Calculated properties

formula	symmetry	case	functional	remark	computed band gap [eV]	lab value
AgPN2	I-42d	-	r2SCAN	-	2.36	-
Ba₂O₅I	C2	-	LDA	-	0.00	-
CuAcF₆	C2/m	at 2.5 GPa	LDA	-	0.67	-
Ge₂SSe₃	P-3m1	-	HSE06	doubtful	0.35	-
Ni₃W	P6₃/mmc	constrained to the WIr₃ lattice	HSE06	-	0.00	-
hexagonal Ga2S3	P61	-1% biaxial strain in the (0001) plane	HSE06	-	2.95	unstrained Ga2S3 (α, monoclinic, Cc): optical gap 3.44 eV
AlGa₂InP₄	I-4	-	HSE06	-	2.33	-
D022 Al₃Nb	-	-	MS2	-	0.00	Al3Nb (phase not stated): band gap 0 eV (metallic, no gap)
Mn₃BeS₄	Cm	-	HSEsol	-	3.42	-
Cd₂ZnMgTe₄	Cm	+3% equibiaxial strain in (010), other strain components zero	GLLB-SC	-	1.56	-
Pb₂CaBr₅Cl	Cm	-	DD-r2SCANH	-	5.26	-
V₂WTaS₈	Pmm2	-	HSE06+D3(BJ)	-	0.00	-